Q: What does rev-vdW-DF2//r2SCAN+rVV10 give for the removal of one surface atom as GaCl3(g) on GaN (0001) face bearing NH3 on one in four first-layer Ga atoms and NH2 on all the others, once it has adsorbed 7.6 HCl/nm² (1.05 nm² cell) (remark: not checked against measurements; a rebuilt layer, which a real surface needn't reach; an upper bound; the polar slab has an unscreened field)?
A: The ΔE_rem (minimum over sites found, any ligands supplied by the surface) is 3.48 eV.

Task: estimate the HSE06//r2SCAN+rVV10 result for the removal of one surface atom as GeCl2(g) on Ge(100)-(2×1), with one H on each dimer atom, after adsorbing 3.1 HCl per nm² (1.28 nm² cell) (remark: not checked against measurements; a rebuilt layer, which a real surface needn't reach; an upper bound).
Answer: ΔE_rem (minimum over sites found, any ligands supplied by the surface) 0.66 eV